Q: What does r2SCAN+rVV10 give for the band of the Zr-Cl stretch of Cl bonded to Zr (mixed with the skeletal bend at Hf bonded to five O; one mode per cell) at the reacting site after the step Hf-O-H* + ZrCl4 → Hf-O-ZrCl3* + HCl (earlier: HfCl4 binds at O-H and loses Cl as HCl, then H2O replaces the grafted group's Cl with OH, releasing HCl (three times)) on (101) surface of α-cristobalite SiO2 with 4.9 Q³ silanols/nm² (1.6 nm² cell) (remark: the product may have lower forms)?
A: The d_avg of the bonds involved in the stretching mode is 2.428 Å and the Cartesian interatomic force constant along the bond is 9.1 eV/Å².

Task: estimate the B2GP-PLYP-D3(BJ)//ωB97X-D3(BJ) result for gaseous TeO2F (name: fluorodioxotellurium).
Answer: electron affinity (adiabatic) 4.45 eV

Q: What does PBEsol (partly with r2SCAN force constants) + T-matrix and Boltzmann transport give for Sb_Al in α-Al2O3 (R-3c) (neutral, 1e20 defects/cm³, averaged over directions) (remark: the same calculation in r2SCAN missed its lab check; may not be converged in the phonon mesh)?
A: The suppression of the phonon thermal conductivity at 300 K is 31 % and the 1/κ_defective − 1/κ_pristine at 300 K is 13 m K/kW.

Q: What does ωB97M-V//r2SCAN+rVV10 give for the reaction Hf(acnac)* + Hacnac(g) → Hf(acnac)2* + H* (on O) (acnac = 4-iminopent-2-en-2-olate) at a top Hf atom (originally bonded to 6 O) on HfO2(-111) (monoclinic phase, bare surface) (1.31 nm² cell) (remark: not checked against measurements; a state may be metastable)?
A: The reaction energy of the ligand uptake step is -1.78 eV.

Q: What does LAK on r2SCAN geometries give for a Zn atom (bonded to 4 O and 1 H; to 5 O without the defect; 2.06 Å from the defect) at an O vacancy holding one H (charge +1; as H on metal; the missing O was bonded to 2 In and 2 Zn; nearest metals Zn at 2.0 Å, Zn at 2.1 Å, In at 2.1 Å, In at 2.4 Å and Zn at 3.4 Å) in amorphous indium zinc oxide with an atomic In:Zn ratio of 1:2 (remark: such values missed their lab check; a learned potential made the glass)?
A: The C_Q (e²qQ/h) of ⁶⁷Zn is 24.9 MHz.

Q: What does transition-state theory on r2SCAN+rVV10 give for the ligand transfer F* + SiCl2(CH3)2 → Cl* + SiFCl(CH3)2, which hands Cl to a top La atom (originally bonded to 9 F) on LaF3(0001) (1.33 nm² cell) (remark: this method missed its lab check on barriers; other bonds change too)?
A: The log10 of the rate per empty site in s⁻¹ for gas-phase reactant at 1 Torr crossing the barrier at 150 °C is 0.5, the log10 of the rate per empty site in s⁻¹ for gas-phase reactant at 1 Torr crossing the barrier at 250 °C is 0.5, the log10 of the rate per empty site in s⁻¹ for gas-phase reactant at 1 Torr crossing the barrier at 350 °C is 0.6, the log10 of the first-order rate constant in s⁻¹ for reaction of the adsorbed reactant at 150 °C is 4.8, the log10 of the first-order rate constant in s⁻¹ for reaction of the adsorbed reactant at 250 °C is 6.3 and the log10 of the first-order rate constant in s⁻¹ for reaction of the adsorbed reactant at 350 °C is 7.2.

Task: estimate the DFT-r2SCAN result for L12 MgAg3 (remark: not checked against measurements).
Answer: squared intraband plasma frequency in energy units, ħ²ω_p² 80.2 eV²

Q: What does HSE06+rVV10 on r2SCAN+rVV10 geometries give for one Re adatom on unsupported graphene with a double vacancy whose 4 dangling bonds are each capped by one H (remark: not checked against measurements; the highest hop lies on one face, not in the crossing; assumes that the spin changes freely; leaving the opening costs more; a lower state that displaces an atom of the sheet isn't counted)?
A: The penetration barrier through the sheet from the most stable site is 2.17 eV.